When an adsorbed Ni2 cluster on fully H-capped 4H-SiC(0001) (one Si–H bond per top-layer Si) (lowest form found, including any reaction with the surface) is calculated with rev-vdW-DF2 (remark: the same calculation in r2SCAN+rVV10 missed its lab check; it reacts with the surface, and a lower structure may well be missing; the program warned about an electronic state), the binding energy per atom against free atoms (positive if bound) is 3.33 eV.
When a 2-atom Sn cluster on bare β-Si3N4(0001) (lowest form found, unreacted with the surface) is calculated with rev-vdW-DF2 (remark: the same calculation in r2SCAN+rVV10 missed its lab check; the program warned about an electronic state; the surface is metastable, as it has a lower form), the binding energy per atom against free atoms (positive if bound) is 4.18 eV.
When Ni_3 on hydroxylated monoclinic HfO₂(1̄11), terminal OH density 2.3 nm⁻², bridging OH density 2.3 nm⁻² (lowest form found, unreacted with the surface) is calculated with rev-vdW-DF2 (remark: the same calculation in r2SCAN+rVV10 missed its lab check; rests on an intact structure that is metastable against reacting with the surface; the program warned about an electronic state), the binding energy per atom against free atoms (positive if bound) is 3.01 eV.
When a 2-atom manganese cluster adsorbed on the α-cristobalite SiO₂(101) surface bearing 2.4 trimethylsiloxy and 2.4 OH groups per nm² (lowest form found, unreacted with the surface) is calculated with rev-vdW-DF2 (remark: the same calculation in r2SCAN+rVV10 missed its lab check; may include a change of the surface itself; an atom lies within the surface; rests on an intact structure that is metastable against reacting with the surface), the binding energy per atom against free atoms (positive if bound) is 0.60 eV.
We ran RPBE on Sb_2 on Ru(0001) with 1 ML of H in fcc hollows (lowest form found, unreacted with the surface) (remark: the same calculation in r2SCAN+rVV10 missed its lab check) and found that its binding energy per atom against free atoms (positive if bound) is 2.56 eV.
We ran DFT (PBEsol) on a cluster of 4 Sb atoms on the 2×1-reconstructed Si(100) surface with one H adsorbed on each dimer atom (lowest form found, unreacted with the surface) (remark: the same calculation in r2SCAN+rVV10 missed its lab check; a much lower form may have been missed; the flat form isn't level) and found that its binding energy per atom against free atoms (positive if bound) is 2.66 eV.
We ran r2SCAN+rVV10 on cluster of 3 Pd atoms on freestanding single-layer MoS₂ with one S vacancy per 16 top-layer S sites (lowest form found, unreacted with the surface) (remark: this method missed its lab check; the flat form isn't level) and found that its binding energy per atom against free atoms (positive if bound) is 3.41 eV.
We ran rev-vdW-DF2 on a 6-atom Nb cluster on monolayer MoTe2 (lowest form found, unreacted with the surface) (remark: the same calculation in r2SCAN+rVV10 missed its lab check; the program warned about an electronic state) and found that its binding energy per atom against free atoms (positive if bound) is 5.03 eV.
When Sb 6-mer on clean Ge(100) reconstructed p(2×2) with buckled dimers (lowest form found, unreacted with the surface) is calculated with rev-vdW-DF2 (remark: the same calculation in r2SCAN+rVV10 missed its lab check), the binding energy per atom against free atoms (positive if bound) is 3.23 eV, the energy to split into adsorbed clusters of 4 and 2 atoms is 0.17 eV and the energy to split into adsorbed clusters of 3 and 3 atoms is 1.20 eV.